Simulation summary

| Crystal | Symmetry | System | Theory | Remark | Result |
|---|---|---|---|---|---|
| trigonal Ca3TeSe2 | P-3m1 | conduction-band electrons | HSE06 + SOC | - | Seebeck coefficient at 900 K (doping 1e+18 per cm³) -628 μV/K; Seebeck coefficient at 900 K (doping 1e+19 per cm³) -431 μV/K; Seebeck coefficient at 900 K (doping 1e+20 per cm³) -238 μV/K; Seebeck coefficient at 900 K (doping 1e+21 per cm³) -83 μV/K |
| Zn2Al2S5 | P21 | electrons | r2SCAN + SOC | - | Seebeck coefficient at 900 K (doping 1e+18 per cm³) -588 μV/K; Seebeck coefficient at 900 K (doping 1e+19 per cm³) -396 μV/K; Seebeck coefficient at 900 K (doping 1e+20 per cm³) -237 μV/K; Seebeck coefficient at 900 K (doping 1e+21 per cm³) -116 μV/K |
| tetragonal SmBi2O4I | P4/mmm | valence-band holes | r2SCAN + SOC | - | Seebeck coefficient at 900 K (doping 1e+18 per cm³) 730 μV/K; Seebeck coefficient at 900 K (doping 1e+19 per cm³) 535 μV/K; Seebeck coefficient at 900 K (doping 1e+20 per cm³) 338 μV/K; Seebeck coefficient at 900 K (doping 1e+21 per cm³) 151 μV/K |
| tetragonal potassium hexafluoroniobate | P42/mcm | conduction-band electrons | r2SCAN + SOC | The electrons are so heavy that they may hop rather than move in bands, which the calculation assumes | Seebeck coefficient at 900 K (doping 1e+18 per cm³) -887 μV/K; Seebeck coefficient at 900 K (doping 1e+19 per cm³) -688 μV/K; Seebeck coefficient at 900 K (doping 1e+20 per cm³) -490 μV/K; Seebeck coefficient at 900 K (doping 1e+21 per cm³) -289 μV/K |
| triclinic Ba3Al4O9 | P-1 | conduction-band electrons | r2SCAN + SOC | - | Seebeck coefficient at 900 K (doping 1e+18 per cm³) -536 μV/K; Seebeck coefficient at 900 K (doping 1e+19 per cm³) -340 μV/K; Seebeck coefficient at 900 K (doping 1e+20 per cm³) -157 μV/K |
| Ba2MgBi2 | Ibam | electrons | HSE06 + SOC | - | Seebeck coefficient at 900 K (doping 1e+18 per cm³) -56 μV/K; Seebeck coefficient at 900 K (doping 1e+19 per cm³) -333 μV/K; Seebeck coefficient at 900 K (doping 1e+20 per cm³) -259 μV/K; Seebeck coefficient at 900 K (doping 1e+21 per cm³) -116 μV/K |
| monoclinic Ba2Y2O5 | C2/m | valence-band holes | r2SCAN + SOC | - | Seebeck coefficient at 900 K (doping 1e+18 per cm³) 756 μV/K; Seebeck coefficient at 900 K (doping 1e+19 per cm³) 558 μV/K; Seebeck coefficient at 900 K (doping 1e+20 per cm³) 361 μV/K; Seebeck coefficient at 900 K (doping 1e+21 per cm³) 172 μV/K |
| stannite-type CuZn2GaSe4 | - | valence-band holes | HSE06 + SOC | - | Seebeck coefficient at 900 K (doping 1e+18 per cm³) 690 μV/K; Seebeck coefficient at 900 K (doping 1e+19 per cm³) 492 μV/K; Seebeck coefficient at 900 K (doping 1e+20 per cm³) 301 μV/K; Seebeck coefficient at 900 K (doping 1e+21 per cm³) 143 μV/K |
| orthorhombic Ca3In2P4 | Pnnm | valence-band holes | HSE06 + SOC | - | Seebeck coefficient at 900 K (doping 1e+18 per cm³) 570 μV/K; Seebeck coefficient at 900 K (doping 1e+19 per cm³) 376 μV/K; Seebeck coefficient at 900 K (doping 1e+20 per cm³) 204 μV/K; Seebeck coefficient at 900 K (doping 1e+21 per cm³) 90 μV/K |
| monoclinic Th(NO3)2(OH)2·2H2O | C2/c | valence-band holes | r2SCAN + SOC | The holes are so heavy that they may hop rather than move in bands, which the calculation assumes | Seebeck coefficient at 900 K (doping 1e+18 per cm³) 867 μV/K; Seebeck coefficient at 900 K (doping 1e+19 per cm³) 669 μV/K; Seebeck coefficient at 900 K (doping 1e+20 per cm³) 471 μV/K; Seebeck coefficient at 900 K (doping 1e+21 per cm³) 271 μV/K |
| Li2MgSi | P-43m | electrons | HSE06 + SOC | - | Seebeck coefficient at 900 K (doping 1e+18 per cm³) 85 μV/K; Seebeck coefficient at 900 K (doping 1e+19 per cm³) -84 μV/K; Seebeck coefficient at 900 K (doping 1e+20 per cm³) -235 μV/K; Seebeck coefficient at 900 K (doping 1e+21 per cm³) -91 μV/K |
| monoclinic antimony pentafluoride | C2/c | valence-band holes | HSE06 + SOC | The holes are so heavy that they may hop rather than move in bands, which the calculation assumes | Seebeck coefficient at 900 K (doping 1e+18 per cm³) 879 μV/K; Seebeck coefficient at 900 K (doping 1e+19 per cm³) 681 μV/K; Seebeck coefficient at 900 K (doping 1e+20 per cm³) 482 μV/K; Seebeck coefficient at 900 K (doping 1e+21 per cm³) 282 μV/K |